SnW₃O₈ in Immm by DFT-r2SCAN → formation enthalpy -1.88 eV atom⁻¹
Si3H in P-3m1 by WC (remark: doubtful: it includes the strain energy of another functional's geometry) → formation enthalpy 0.03 eV atom⁻¹